First-principles data

compound & case & method & remark & result \\
\hline
β-ZrF4 (100) surface & ligand transfer F* + CH3COOH → CH3COO* + HF, which hands CH3COO to a top Zr atom (originally bonded to 6 F), 1.54 nm^2 surface supercell & ωB97M-V//r²SCAN+rVV10 & not checked against measurements & binding energy of the reactant on the surface before reaction (negative if bound) -1.75 eV; ΔE from separated reactants to adsorbed products, prior to desorption -0.85 eV; reaction energy from the separated reactants to the separated products, in the surface's lowest form found -0.74 eV \\
6-fold site of α-AlF3(01-12) & ligand transfer F* + Sn(acac)2 → acac* + SnF(acac), which hands acac to a top Al atom (originally bonded to 6 F), 1.92 nm^2 surface supercell & ωB97M-V//r²SCAN+rVV10 & not checked against measurements & binding energy of the reactant on the surface before reaction (negative if bound) -1.62 eV; ΔE from separated reactants to adsorbed products, prior to desorption -3.79 eV; reaction energy from the separated reactants to the separated products, in the surface's lowest form found -1.48 eV \\
α-Al2O3 (0001), clean surface & etch step CF4(g) → CF2 (on 1 O) + 2 F (each on 1 Al), with the surface's O-Al formed, and O-Al parted (CF4 breaking its C-F bond), 1.37 nm^2 surface supercell & HSE06-D3(BJ)//r²SCAN+rVV10 & not checked against measurements & binding energy of the reactant on the surface before reaction (negative if bound) -0.34 eV; reaction energy ΔEr from the isolated reactants to the product -2.23 eV \\
TiN(100) clean surface & reaction N2H4 → NHNH2* + H* (dissociative adsorption), periodic surface cell, 1.16 nm² & r²SCAN+rVV10 & not checked against measurements; its electronic state is in doubt & pre-reaction adsorption energy, negative when bound -1.20 eV; overall reaction energy, from the separated reactants to the product -0.54 eV; product energy referenced to the separated reactants, at the energetically preferred site found -1.13 eV \\
fluorinated Y2O3(111) surface of the bixbyite phase at a F coverage of 9.3 nm⁻² & etch step HF(g) → F (on 1 Y) + H (on 1 O) (HF splitting its H-F bond, starting over Y and O), 1.94 nm^2 surface supercell & ωB97M-V//r²SCAN+rVV10 & not checked against measurements; the surface has many forms, and lower ones may exist & binding energy of the reactant on the surface before reaction (negative if bound) -0.64 eV; reaction energy ΔEr from the isolated reactants to the product -1.58 eV \\
amorphous Si2N2O with 1.7 NH2, 3.4 OH and 3.4 NH per nm² & etch step (*NH)2(*O)Si(OH) + HCl(g) → (*NH)2SiCl(OH) + *OH (HCl breaking the Si-O back bond), at the Si that starts bonded to O at 1.62, O at 1.66, N at 1.70 and N at 1.73 Å, whose 1.66 Å bond breaks, 1.18 nm² cell & HSE06-D3(BJ)//r²SCAN+rVV10 & not checked against measurements; a proton is already shared or passed in the adsorbed state; one patch of a glass that a learned potential made; one site of one small amorphous model; the surface is metastable, as it has a lower form & initial-state adsorption energy Ead (negative for binding) -0.82 eV \\
(101) surface of α-cristobalite SiO2 with a single-silanol density of 4.9 nm⁻² & etch step (*O)3Si(SH) + HCl(g) → (*O)3SiCl + H2S(g) (HCl replacing SH), supercell cross-section 1.63 nm² & RPBE//r²SCAN+rVV10 & not checked against measurements & initial-state adsorption energy Ead (negative for binding) -0.13 eV \\
β-Si3N4(0001) with NH2 at 6.0 × 10¹⁴ cm⁻² and NH at 6.0 × 10¹⁴ cm⁻² & reaction N-H* + In(acac)3 → N-In(acac)2* + Hacac (first ligand exchange), slab area 1.50 nm² per cell & r²SCAN+rVV10 & not checked against measurements & reactant Ead (negative for exothermic adsorption) -1.37 eV; reaction energy from separated reactants to separated products 0.48 eV; final-state energy with the by-product desorbed, referenced to the isolated reactants (best site found) 0.19 eV; reaction energy ΔEr before product desorption, referenced to the separated reactants -0.27 eV; energy of desorption of the volatile reaction product 0.75 eV \\
otherwise clean AlSb(110) surface & reaction H2(g) + CH3* → H* + CH4(g) (exchange with a surface group; the molecule's H atom bonds to the surface group's C atom, and the rest of the molecule stays on the surface) at a surface Al atom, next to an H-covered Sb atom, in-plane cell area 1.61 nm² & rev-vdW-DF2//r²SCAN+rVV10 & not checked against measurements & pre-reaction adsorption energy, negative when bound -0.07 eV; reaction energy from separated reactants to separated products 0.09 eV; best-site reaction energy including product desorption, from separated reactants to separated products (best of the sites found) -0.17 eV; energy of the adsorbed products relative to the separated reactants, before desorption -0.09 eV; desorption energy of the volatile product 0.18 eV \\
Si(100)-(2×1):H, one H per surface dimer atom & reaction Si-H* + VOCl3 → Si-VOCl2* + HCl (ligand exchange on a hydrogen-ended surface), periodic surface cell, 1.18 nm² & r²SCAN+rVV10 & not checked against measurements & pre-reaction adsorption energy, negative when bound -0.38 eV; reaction energy from separated reactants to separated products 0.64 eV; energy of the adsorbed products relative to the separated reactants, before desorption 0.84 eV \\
LaF3(0001) facet & ligand transfer F* + HCOOH → HCOO* + HF, which hands HCOO to a top La atom (originally bonded to 9 F), 1.33 nm^2 surface supercell & HSE06-D3(BJ)//r²SCAN+rVV10 & not checked against measurements & binding energy of the reactant on the surface before reaction (negative if bound) -0.96 eV; reaction energy from the separated reactants to the separated products -0.05 eV; ΔE from separated reactants to adsorbed products, prior to desorption -0.89 eV; energy to desorb the gaseous product 0.85 eV \\
otherwise clean InP(110) & reaction AsH3(g) + CH3* → AsH2* + CH4(g) (exchange with a surface group; the molecule's H atom bonds to the surface group's C atom, and the rest of the molecule stays on the surface) at a surface In atom, a neighbouring P bears H, 1.47 nm² cell & r²SCAN+rVV10 & not checked against measurements & pre-reaction adsorption energy, negative when bound -0.70 eV; reaction energy from separated reactants to separated products -1.12 eV; energy of the adsorbed products relative to the separated reactants, before desorption -1.38 eV; desorption energy of the volatile product 0.26 eV \\